We ran HSE06-D3(BJ)//r2SCAN+rVV10 on the reaction O-Hf(C5H5)(NMe2)2* + H2O2 → O-Hf(C5H5)(NMe2)(OOH)* + HNMe2 (co-reactant's ligand exchange; following O-H* + HfCp(NMe2)3 → O-Hf(C5H5)(NMe2)2* + HNMe2; the grafted Hf is bonded to one O of the surface) on hydroxylated α-cristobalite SiO$_2$(101) with 4.9 single silanols per nm² (lateral cell area of 1.63 nm²) (remark: r2SCAN+rVV10 missed its lab check on barriers; a barrierless path may exist) and found that its ΔE‡ (from the adsorbed state) is 0.40 eV, its ΔE$_{TS}$ with reactants at infinite separation as reference is -0.33 eV, its reverse activation barrier measured from the adsorbed final state is 0.77 eV and its overall energy barrier including desorption (largest rise from any state to a later one) is 0.54 eV.
We ran rev-vdW-DF2//r2SCAN+rVV10 on the reaction Si-H* + SiH2I2 → Si-SiH2I* + HI (ligand exchange on a hydrogen-ended surface) on H-covered Si(100)-(2×1) at 1 ML (one H per dimer atom) (lateral cell area of 1.18 nm²) (remark: not checked against measurements) and found that its ΔE‡ (from the adsorbed state) is 1.46 eV, its ΔE$_{TS}$ with reactants at infinite separation as reference is 1.08 eV, its reverse activation barrier measured from the adsorbed final state is 0.94 eV and its overall energy barrier including desorption (largest rise from any state to a later one) is 1.46 eV.